r2SCAN run on Ba2InO3F [P4/nmm] finished: computed minimum direct energy gap = 3.504 eV